DFT results

Within r2SCAN+rVV10, the band of the O-H stretch of OH bonded to Si and Y (one mode per cell) at the reacting site before the step Y-O-H* + HfCl4 → Y-O-HfCl3* + HCl (earlier: YCp3 binds at O-H and loses Cp as CpH, then H2O replaces the grafted group's Cp with OH, releasing CpH (twice)) on alpha-cristobalite SiO₂ (101) surface carrying 4.9 × 10¹⁴ single silanols/cm² (1.6 nm² cell) (remark: one OH had gained or lost an atom beforehand, which the equation doesn't show; noisy force constants) is found to have a Cartesian interatomic force constant along the bond of 50.0 eV/Å².